compound  space group  theory  calculated smallest direct gap [eV]  observed
α-AgGaO2  R-3m  evGW@r²SCAN  3.809  AgGaO2 (β, Pna21): band gap = 2.1 eV
tetragonal CuIn5S4Se4  P-42m, no. 111  DFT (r2SCAN)  0.564  -